Simulation summary

Formula, Symmetry, Functional, Remark, Mixing energy relative to BN and BP in the P63mc structure [meV per atom]
B6PN5, "P31m, trigonal", DFT-r2SCAN, doubtful: it includes the strain energy of another functional's geometry, 339.9